Calculated properties

We ran HSE06 on the Ga_As–N_As center in cubic gallium(III) arsenide (charge 0, spin 1, about Cs symmetry, nucleus: As with 4 Ga at 2.45 to 2.47 Å, 4.02 Å from the atom with the most spin, mean of 2 alike, the lower in isotropic coupling's size of 2 such) (remark: the ground state is unsure) and found that its C_Q(⁷⁵As) is 8.34 MHz, its η is 0.77, its Voronoi atomic spin population ρ is 0.041 electrons, its integrated s spin density inside the atomic PAW sphere is 0.003 electrons and its PAW-sphere p spin population of the atom is 0.022 electrons.